With DD-RSH-CAM, we obtain for Ni on Al's site in wurtzite AlN (P63mc) an ε(+/0) − E_v of 0.52 eV, an E_c − ε(+/0) of 5.95 eV, an ε(0/−) − E_v of 2.22 eV and an E_c − ε(0/−) of 4.25 eV.
With r2SCAN, we obtain for the (201̄) surface of Ta₂S₃ (P2₁/m) (terminated by S over a half layer of S, a half layer of Ta and 2 Ta) an electron work function of 4.8 eV.